Calculated properties

| Compound | Space group | System | Method | Result | experiment |
|---|---|---|---|---|---|
| hexagonal VSi<sub>2</sub> | - | - | DFT (PBEsol) | formation energy -0.58 eV/atom | formation enthalpy = -125.6 kJ/mol (hexagonal) |
| Sc<sub>2</sub>Se<sub>3</sub>(001) slab | No. 70 | 17.1 Å film | N12 | valence band maximum below the vacuum level 4.95 eV | - |